Simulation summary

formula; space group; method; density [g/cc]; average nearest-neighbor distance ⟨dNN⟩ [Å]; lattice parameter along the a axis [Å]; b-axis length [Å]; unit-cell parameter c [Å]; β (conventional cell) [°]
Ge3C; P21/m; r2SCAN; 5.449; 2.118; 6.013; 3.724; 6.256; 90.65